{"formula": "TiAu4", "sg": "Pnma", "case": "+1.5% biaxial strain in the (001) plane, other dimensions held", "xc": "HSE06", "DOS within ~0.4 eV of EF [states/eV per atom]": 0.322, "E_strain [meV/atom]": 7.994, "average in-plane stress (tensile positive) [GPa]": 4.835}